Calculated properties

| compound | symmetry | method | remark | energy of mixing ΔE_mix (reference states: In5P2As3 and In5Sb2As3, both in space group C2) [meV/atom] |
|---|---|---|---|---|
| In10Sb3PAs6 | P1 | rSCAN | doubtful: it includes the strain energy of another functional's geometry | 6.730 |
| In5SbPAs3 | P1 | B3LYP | doubtful: it includes the strain energy of another functional's geometry | 16.16 |